First-principles data

* the gas-phase ligand exchange Pt(CH2CHCH2)2 + AlH3 → PtH(CH2CHCH2) + AlH2(CH2CHCH2): ωB97M-V//ωB97X-D3(BJ) (remark: not checked against measurements) heat of reaction ΔH at 298 K 82.4 kJ mol⁻¹, ΔG<sub>r</sub> at 1 bar and 100 °C 61.7 kJ mol⁻¹, ΔG<sub>r</sub> at 1 bar and 200 °C 56.0 kJ mol⁻¹, ΔG<sub>r</sub> at 1 bar and 300 °C 50.3 kJ mol⁻¹, ΔG<sub>r</sub> at 1 bar and 400 °C 44.6 kJ mol⁻¹
* reaction Co(iPr-dad)2* → Co(CH3CH(CH3)NCHCNCH(CH3)CH3)(iPr-dad)* + H* on Si-terminated CoSi2(111) precovered with 5.4 Cl per nm², 1.49 nm² cell, iPr-dad: 1,4-diisopropyl-1,4-diazabutadiene: optB88-vdW//rev-vdW-DF2 (remark: the same calculation in rev-vdW-DF2 missed its lab check on clean surfaces' barriers; the barrier may be too high, as the path starts above the reactants' lowest state) activation energy from the adsorbed reactant 1.24 eV, ΔE<sub>a</sub>,app (covered − clean), with gas-phase reference states -0.65 eV
* the reaction AlH3(N(CH3)3)* → AlH2(N(CH3)3)* + H* on Ir(111) precovered with 3.1 acac per nm², 1.61 nm² cell, acac: acetylacetonate: r²SCAN+rVV10//rev-vdW-DF2 (remark: the same calculation in rev-vdW-DF2 missed its lab check on clean surfaces' barriers; the layer has a lower arrangement that the search missed; the layer rearranges into a higher form than its reference, and a lower one may exist; the search may have missed a lower arrangement of the layer; the clean surface's cell may differ in width) ΔE<sub>a</sub>,app (covered − clean), with gas-phase reference states 1.33 eV
* the gas-phase dissociative ionization e⁻ + Hf(OMe)4(SMe2) → Hf(OMe)3(SMe2) + OCH3⁺ (rearranged) + 2 e⁻: PBE0-D3(BJ)//ωB97X-D3(BJ) (remark: not checked against measurements) thermodynamic energy threshold E<sub>thr</sub> at 0 K 12.22 eV